Simulation summary

According to transition-state theory on rev-vdW-DF2//r2SCAN+rVV10, the reaction aniline → NHPh* + H* (by N-H scission, with the H going to the surface's O) on O-precovered Ru(0001) (θ = 0.25 ML, hcp hollows, 2×2 structure) (surface cell area 1.01 nm², p = 10 Pa) (remark: this method missed its lab check on sticking probabilities; the saddle may be that of another motion; with estimated vibrations) has a lg(k/s⁻¹) for the reaction starting from the adsorbed state, 250 °C of 4.8.
According to transition-state theory on rev-vdW-DF2//r2SCAN+rVV10, the reaction O-[C3H9Si]* + InMe3 → O-InMe2* + [C3H9Si]Me (InMe3 = trimethylindium) at a full inhibitor layer of (dimethylamino)trimethylsilane (bound by SiMe3(NMe2) + H* → SiC3H9* + C2H7N; 2.8 per nm²), less one molecule per cell, on OH-terminated amorphous SiO2 (4.1 OH nm⁻²) (surface cell area 1.45 nm², p = 10 Pa) (remark: not checked against measurements; one patch of a glass that a learned potential made; the slab has a lower form; with estimated vibrations) has a lg(k/s⁻¹) for the reaction starting from the adsorbed state, 250 °C of -8.7.
At the transition-state theory on rev-vdW-DF2//r2SCAN+rVV10 level, the reaction [C2H3O2]* + MoOCl4 → Cl* + [C2H3O2]MoOCl3* at a full inhibitor layer of acetic acid (bound by AcOH → C2H3O2* + ½ H2; 7.4 per nm²) on clean W(110) (surface cell area 1.48 nm², p = 10 Pa) (remark: not checked against measurements; each molecule is taken to wait as the bound ion; from a constrained structure, not a true saddle; its electronic state is in doubt; the adsorbed precursor is ionized, so this holds only at about one per cell; with estimated vibrations) shows a lg(k/s⁻¹) for the reaction starting from the adsorbed state, 400 °C of -21.0.
At the transition-state theory on rev-vdW-DF2//r2SCAN+rVV10 level, the reaction HfCl4 → HfCl3* + Cl* at a full inhibitor layer of ethanol (bound by EtOH → C2H5O* + ½ H2; 6.7 per nm²), less one molecule per cell, on TiN (100), bare (surface cell area 1.78 nm², p = 10 Pa) (remark: not checked against measurements; from a constrained structure, not a true saddle; the rate leaves out the wait in a deeper state, so may be far too fast; the top may be a constrained point on the way into the layer; with estimated vibrations) shows a lg(k/s⁻¹) for the reaction starting from the adsorbed state, 250 °C of 9.1.
At the transition-state theory on rev-vdW-DF2//r2SCAN+rVV10 level, the reaction N-H* + Ru(dmpd)2 → N-Ru(dmpd)* + Hdmpd (Ru(dmpd)2 = bis(2,4-dimethylpentadienyl)ruthenium) at a full inhibitor layer of acetylacetone (enol) (bound by Hacac + NH2* → C5H7O2* + NH3; 3.4 per nm²) on amorphous Si3N4 surface with 4.3 NH2 nm⁻² and 4.3 NH nm⁻² (surface cell area 1.16 nm², p = 10 Pa) (remark: not checked against measurements; from a constrained structure, not a true saddle; its edge-sharing tetrahedra may be unusually reactive; one patch of a glass that a learned potential made; the slab has a lower form; with estimated vibrations) shows a lg(k/s⁻¹) for the reaction starting from the adsorbed state, 250 °C of -79.3.
According to transition-state theory on optB88-vdW//r2SCAN+rVV10, the reaction [C4H10Si]H* + MoCl5 → [C4H10Si]MoCl4* + HCl at a full inhibitor layer of butylsilane (bound by SiH3(nBu) + H* → SiC4H11* + H2; 2.7 per nm²), less one molecule per cell, on amorphous Al2O3 with 7.2 OH per nm² (1.11 nm² cell, gas at 10 Pa) (remark: not checked against measurements; one patch of a glass that a learned potential made; the slab has a lower form; with estimated vibrations) has a lg(k/s⁻¹) for the reaction starting from the adsorbed state, 400 °C of 4.8.
According to transition-state theory on optB88-vdW//r2SCAN+rVV10, the reaction Ru(tmm)(CO)3 → Ru(tmm)(CO)2* + CO (Ru(tmm)(CO)3 = tricarbonyl(trimethylenemethane)ruthenium) at a full inhibitor layer of acetic acid (bound by AcOH + OH* → C2H3O2* + H2O; 3.4 per nm²), less one molecule per cell, on amorphous WO3 with 4.1 OH per nm² (a model of tungsten's native oxide) (1.46 nm² cell, gas at 10 Pa) (remark: not checked against measurements; from a constrained structure, not a true saddle; one patch of a glass that a learned potential made; with estimated vibrations) has a lg(k/s⁻¹) for the reaction starting from the adsorbed state, 250 °C of -3.7.
At the transition-state theory on ωB97M-V//r2SCAN+rVV10 level, the reaction O-H* + MoO2Cl2 → O-MoO2Cl* + HCl at a full inhibitor layer of butanethiol (bound by BuSH + OH* → C4H9S* + H2O; 2.7 per nm²), less one molecule per cell, on OH-terminated amorphous TiO2 (4.1 OH nm⁻²) (surface cell area 1.46 nm², p = 10 Pa) (remark: not checked against measurements; one patch of a glass that a learned potential made; with estimated vibrations) shows a lg(k/s⁻¹) for the reaction starting from the adsorbed state, 400 °C of 3.5.
At the transition-state theory on HSE06-D3(BJ)//r2SCAN+rVV10 level, the reaction Ru(tmm)(CO)3 → C7H5O3Ru* + H* (by C-H scission; Ru(tmm)(CO)3 = tricarbonyl(trimethylenemethane)ruthenium) on Cu2O(100) with a bridging OH density of 5.6 nm⁻², as a model of the native oxide on Cu (surface cell area 1.43 nm², p = 10 Pa) (remark: r2SCAN+rVV10 missed its lab check on sticking probabilities; a lower path may exist; with estimated vibrations) shows a lg(k/s⁻¹) for the reaction starting from the adsorbed state, 250 °C of -2.7.
At the transition-state theory on HSE06-D3(BJ)//r2SCAN+rVV10 level, the reaction HfCp(OMe)3 → Hf(C5H5)(OMe)2* + OMe* (HfCp(OMe)3 = (cyclopentadienyl)trimethoxohafnium) on OH-terminated amorphous HfO2 (6.7 OH nm⁻²) (surface cell area 1.19 nm², p = 10 Pa) (remark: r2SCAN+rVV10 missed its lab check on sticking probabilities; a lower path may exist; one patch of a glass that a learned potential made; with estimated vibrations) shows a lg(k/s⁻¹) for the reaction starting from the adsorbed state, 250 °C of 1.4.
At the transition-state theory on ωB97M-V//r2SCAN+rVV10 level, the reaction O-H* + HfCl4 → O-HfCl3* + HCl at a full inhibitor layer of butylphosphonic acid (bound by BuPO3H2 + OH* → PC4H10O3* + H2O; 4.5 per nm²) on m-ZrO2(-111) hydroxylated with 4.5 bridging OH nm⁻² (surface cell area 1.33 nm², p = 10 Pa) (remark: not checked against measurements; from a constrained structure, not a true saddle; the reference layer relaxed to a lower form; with estimated vibrations) shows a lg(k/s⁻¹) for the reaction starting from the adsorbed state, 250 °C of -34.2.
At the transition-state theory on optB88-vdW//r2SCAN+rVV10 level, the reaction [O]* + MoO2Cl2 → Cl* + [O]MoO2Cl* at a full inhibitor layer of pivalic acid (bound by tBuCOOH → C5H9O* + O* + ½ H2; 2.6 per nm²) on clean Mo(110) (surface cell area 1.54 nm², p = 10 Pa) (remark: not checked against measurements; from a constrained structure, not a true saddle; the top may be a constrained point on the way into the layer; with estimated vibrations) shows a lg(k/s⁻¹) for the reaction starting from the adsorbed state, 400 °C of 9.9.
According to transition-state theory on rev-vdW-DF2//r2SCAN+rVV10, the reaction MoOF4 → MoOF4* (in which the surface's Si-H bond parts) on Si(100)-2×1:H, with a single H on every dimer atom (surface cell area 1.18 nm², p = 10 Pa) (remark: this method missed its lab check on sticking probabilities; a higher saddle may lie on the way; a spin crossing wasn't calculated; an electron probably moves on adsorption; its electronic state is in doubt; the path was followed in a higher electronic state; with estimated vibrations) has a lg(k/s⁻¹) for the reaction starting from the adsorbed state, 250 °C of 0.6.
According to transition-state theory on optB88-vdW//r2SCAN+rVV10, the reaction Zr(NMe2)4 → Zr(NMe2)3* + NMe2* (Zr(NMe2)4 = tetrakis(dimethylamido)zirconium) at a full inhibitor layer of acetic acid (bound by AcOH → C2H3O2* + ½ H2; 6.7 per nm²), less one molecule per cell, on clean Cu(111) (surface cell area 1.48 nm², p = 10 Pa) (remark: not checked against measurements; a higher saddle may lie on the way; the inhibitors move aside, over an unknown barrier; the top may be a constrained point on the way into the layer; with estimated vibrations) has a lg(k/s⁻¹) for the reaction starting from the adsorbed state, 250 °C of 7.9.